Computed values

We ran RPBE on rescaled r²SCAN geometries on B at a vacancy trap on the Al sublattice of hexagonal Ta2AlC (space group P63/mmc, No. 194) (remark: not checked against measurements; the lowest interstitial has a host atom off its site, which may take a high barrier to reach; in the undisturbed crystal it would dissolve less, bind to vacancies more strongly and perhaps move faster) and found that its log10 of the vacancy concentration per host atom required to trap 50% of the B at 100 °C is -17.8, its log10 of the vacancy concentration per host atom required to trap 50% of the B at 400 °C is -10.5 and its log10 of the vacancy concentration per host atom required to trap 50% of the B at 800 °C is -7.2.